DFT results

- Zn15Ni2La2 (R-3m): r2SCAN g(E_F) 0.42 per eV per atom
- Al2Ba5As6 (Pbam): r²SCAN+rVV10 electron DOS effective mass 0.74 m_0, N_C (300 K) 1.6e+19 per cm³, energy separation to the next conduction band 0.00 eV, effective mass of a hole (m*_h) 0.73 m_0, hole DOS mass m_dh 1.9 m_0, hole effective density of states (Nv) at 300 K 6.7e+19 per cm³
- PtPdLaSi (P4/nmm): r2SCAN L* value 73, a* coordinate in CIELAB color space -2, CIE 1976 b* coordinate 4, metric chroma C*_ab 5
- Sn4TeS3 (Pmn2_1): r²SCAN + spin-orbit coupling SOC-induced valence-band spin splitting 150 meV, magnitude of the conduction-band spin splitting 11 meV
- AuPtMg6 (R-3m): r2SCAN density of states at the Fermi energy including spin-orbit interaction 0.28 per eV per atom
- Sn2Ag9Sr (R-3m): r2SCAN mean Bader basin volume V_Bader of Sr 19.5 Å^3, mean Bader basin volume V_Bader of Ag 19.8 Å^3, mean Bader basin volume V_Bader of Sn 26.1 Å^3
- NbS2BrCl (P-1): r²SCAN + spin-orbit coupling SOC-induced valence-band spin splitting 0.00 meV, linear spin-splitting coefficient for holes 0.00 eV Å, magnitude of the conduction-band spin splitting 0.00 meV, spin-splitting coefficient α_CB 0.00 eV Å
- SnP4O11 (P-1): r2SCAN mean Bader basin volume V_Bader of Sn 23.7 Å^3, mean Bader basin volume V_Bader of P 3.0 Å^3, mean Bader basin volume V_Bader of O 17.1 Å^3
- Y3As2P (P-3m1): r2SCAN volume per atom 24.1 A^3/atom
- Na2Hg2PoO6 (C2/m): r2SCAN volume per atom 16.1 A^3/atom
- Y2Cs3I9 (P6_3/mmc): HSE06 calculated E_g 3.44 eV
- PdSnB2O6 (P-1): r²SCAN shifted to the HSE06 gap index of refraction at 589 nm along a principal axis tilted 54° from b 1.82, principal index of refraction at λ = 589 nm with vibration direction 28° from c 1.96, 589 nm refractive index along an indicatrix axis inclined at 21° to a 2.09
- PuNp3Na4S8 (R-3m): r2SCAN local magnetic moment on Np 3.65 μ_B, local magnetic moment on Pu 4.80 μ_B
- C12H22Cl2MgN10O6 (P-1): r²SCAN+rVV10 shifted to the HSE06 gap 589 nm refractive index along an indicatrix axis inclined at 29° to a 1.50, principal index of refraction at λ = 589 nm with vibration direction 15° from c 1.80, index of refraction at 589 nm along a principal axis tilted 52° from b 1.93
- Ni4GdB (P6/mmm): r2SCAN R at λ = 450 nm 57 %, R at λ = 550 nm 61 %, R at λ = 633 nm 61 %, R at λ = 650 nm 60 %
- NiFe2B2 (P4/mbm): r2SCAN average Fe Bader charge 0.60 e, average Ni Bader charge -0.08 e, average B Bader charge -0.56 e
- Pt3Pd2Sc4 (C2/m): r2SCAN L* value 71, a* coordinate in CIELAB color space 2, CIE 1976 b* coordinate 6, metric chroma C*_ab 6
- Li2IrPtCd2In2 (P-4m2): r2SCAN N_5d(E_F) of Ir in states/(eV·Ir atom) 0.62, N_5d(E_F) of Pt in states/(eV·Pt atom) 0.22, N_4d(E_F) of Cd in states/(eV·Cd atom) 0.012, N_5s(E_F) of In in states/(eV·In atom) 0.062, N_5p(E_F) of In in states/(eV·In atom) 0.49
- AuCu12Pt3 (P4/mmm): r2SCAN imaginary part of the interband dielectric function at 3 eV 9.8, imaginary part of the interband dielectric function at 5 eV 4.9
- PbCdSe2O8 (R-3): r2SCAN m_e* in the ab plane 0.52 m_0, effective mass of electrons along the crystallographic c axis 1.1 m_0
- Pb2MoP3O11 (P2_1/c): r²SCAN+U size of the spin moment per molybdenum atom with spin-orbit interaction included 1.76 μ_B
- CaH4C4O6 (C222_1): r2SCAN average Ca Bader charge 1.69 e, average H Bader charge 0.36 e, average C Bader charge 1.14 e, average O Bader charge -1.28 e
- IrFe8 (I4/mmm): r2SCAN density of states at the Fermi energy including spin-orbit interaction 0.71 per eV per atom, cohesive energy with SOC 4.88 eV per atom
- Be2TeS (I-42d): r2SCAN dE_g/dP -23.3 meV/GPa, calculated band gap volume deformation potential 1.75 eV, calculated V(∂E_g^dir/∂V) 1.75 eV, K 75.1 GPa
- Tl3NaRb2Br6 (C2/m): r²SCAN+rVV10 average electron effective mass 0.45 m_0
- Zn7AuAg2 (Cm): r2SCAN volume per atom 15.7 A^3/atom
- ZnScLa4 (P4/mmm): r2SCAN energy width ΔE of the hyperbolic window 0.00 eV, mean imaginary part of the interband dielectric function from 800 to 2500 nm 43
- In3MnHf4 (P4/mmm): r2SCAN density of states at the Fermi energy including spin-orbit interaction 0.55 per eV per atom
- Hf3TiSn2C2 (P3m1): r2SCAN imaginary part of the interband dielectric function at 0.5 eV 25, imaginary part of the interband dielectric function at 0.75 eV 31, imaginary part of the interband dielectric function at 1 eV 24, imaginary part of the interband dielectric function at 1.25 eV 17, imaginary part of the interband dielectric function at 1.5 eV 16, imaginary part of the interband dielectric function at 2 eV 16
- Pt4Ca5Li4 (I4/m): r2SCAN imaginary part of the interband dielectric function at 0.5 eV 57, imaginary part of the interband dielectric function at 0.75 eV 42, imaginary part of the interband dielectric function at 1 eV 36, imaginary part of the interband dielectric function at 1.25 eV 22, imaginary part of the interband dielectric function at 1.5 eV 19, imaginary part of the interband dielectric function at 2 eV 9.9
- La3Pt4Ge2 (C2/m): r2SCAN resistivity–mean free path product along the worst axis 36.4 ×10⁻¹⁶ Ω m²
- Sn2TeAt2 (R-3m): r²SCAN+rVV10 electron DOS effective mass 0.20 m_0, N_C (300 K) 2.2e+18 per cm³, energy separation to the next conduction band 0.53 eV, effective mass of a hole (m*_h) 0.22 m_0, hole DOS mass m_dh 0.21 m_0, hole effective density of states (Nv) at 300 K 2.4e+18 per cm³